Calculated properties

Crystal, Symmetry, Method, Remark, Net moment [μB per atom], lab value
Ca3Co5O10, P-1, r2SCAN+U, -, 0.17, -
Bi₂Sc₂Hf₃S₁₂, P1, r2SCAN+rVV10, -, 0.00, -
jimboite (manganese orthoborate), -, r2SCAN+U, the magnetic order is undecided, 0.00, -
K₂BaSrAs₂, P-6m2, r2SCAN+rVV10, -, 0.00, -
RuRh₃Ga₄, Im-3m, r2SCAN meta-GGA, -, 0.00, -
ZnO, F-43m, r2SCAN+rVV10, -, 0.00, "ZnO (P63mc): saturation moment per atom = 0.0045 μB (298 K, defect-induced magnetism, 480 nm thick film, maximum versus thickness; bulk is diamagnetic, SQUID magnetometry)"
ScCrO4, I41/a, r2SCAN meta-GGA, -, 0.17, -
LiFe₂F₅, Cmcm, r2SCAN+U, -, 0.00, -
CaMn₂C₂, I4/mmm, r2SCAN meta-GGA, -, 0.00, -
Co₂VO₄, P4₁, r2SCAN+U, -, 0.14, "Co2VO4 (spinel, Fd-3m): saturation moment per atom = 0.03 μB (4 K)"
lithium manganese oxide, P-3m1, r2SCAN+U, -, 1.00, -
K4Ru2H7P4O18, P21/c, r2SCAN+rVV10, the magnetic order is undecided, 0.09, -
ThZr₂SbO₄, P4/mmm, r2SCAN meta-GGA, -, 0.00, -
Ba2MgO3, Immm, r2SCAN meta-GGA, -, 0.00, -
ferric oxide, P-31c, r2SCAN+U, -, 0.00, "Fe2O3 (γ, Fd-3m): saturation moment per atom = 0.48 μB (per Fe8/3O4 formula unit)"
zinc-blende indium antimonide, F-43m, GGA-PBE, -, 0.00, -